formula & symmetry & theory & result \\
\hline
rhombohedral TiVO$_3$ & No. 148 & r2SCAN+U with independent particles and r2SCAN+U's gap, at long wavelengths & Δn(ω→0) in the IPA 0.173; static refractive index in the independent-particle approximation 3.07 \\
tetragonal Cu$_3$VO$_4$ & No. 121 & r2SCAN+U with independent particles and r2SCAN+U's gap, at long wavelengths & Δn(ω→0) in the IPA 0.073; static refractive index in the independent-particle approximation 3.28 \\
cubic GeSb$_{12}$O$_{20}$ & No. 197 & r2SCAN with independent particles and HSE06's gap, at long wavelengths & Δn(ω→0) in the IPA 0.000; static refractive index in the independent-particle approximation 2.31 \\
tetragonal Nb$_2$VO$_6$ & No. 136 & an independent-particle absorption spectrum (r2SCAN, shifted to HSE06's gap) & Δn(ω→0) in the IPA 0.256; static refractive index in the independent-particle approximation 3.52; ε$_∞$ (IPA) 12.42; maximum theoretical power conversion efficiency (PCE) of a solar absorber layer 50 nm thick 18.8 %; computed absorption onset relative to the band gap 0.05 eV \\